DFT results

[N12-SX] AuCaSr2 [Pnma], (110) surface plane, slab thickness = 9.4 Å: calculated band-gap energy = 0.00 eV
[r²SCAN] NiPt2Y3 [P2_1/m], (010) surface plane, slab thickness = 8.7 Å: average nearest-neighbor distance = 2.727 Å, vertical distance between the film's topmost and bottommost nuclei = 6.446 Å, shortest nearest-neighbor distance = 2.554 Å